Formula & Symmetry & Method & Linear birefringence & Refractive index n & experiment \\
\hline
zirconium(IV) nitride (Zr3N4) & #62 & HSE06, of the electrons alone, at long wavelengths & 0.136 & 2.946 & Zr3N4 (phase not stated): refractive index 3.2 \\